hexagonal ordered W0.5Mo0.5S2 (P-6m2), at 1.5 GPa | PBE+D3(BJ) | change in volume: -2.550 %
trigonal MoW2NbS8 (P3m1), at 1 GPa | PBE+D3(BJ) | change in volume: -1.769 %
Ni2In-type InCu2, at 5 GPa | r²SCAN | change in volume: -3.822 %
tetragonal Pt3Co2Si10 (I4/mmm), at 4.5 GPa | r²SCAN | change in volume: -2.348 %
tetragonal hafnium diselenide (HfSe2) (P42/nmc), at 2 GPa | GGA-PBE | change in volume: -2.388 %
PbAs2O6 (P-31m), at 5 GPa | GGA-PBEsol | change in volume: -3.855 %
rhombohedral Mo2PS2 (R-3m), at 4.5 GPa | PBE+D3(BJ) | change in volume: -4.774 %
hexagonal AlWTi (P-6m2), at 2.5 GPa | GGA-PBEsol | change in volume: -1.413 %
rhombohedral indium fluoride (InF3) (R-3c), at 4 GPa | r²SCAN | change in volume: -10.05 %
trigonal Ge2Si5C5 (P3m1), at 0.5 GPa | r²SCAN+rVV10 | change in volume: -0.583 %
Hf4WSi5 (R-3m), at 6 GPa | r²SCAN | change in volume: -4.026 %
rhombohedral dibarium nitride (Ba2N) (R-3m), at 1 GPa | GGA-PBE | change in volume: -4.776 %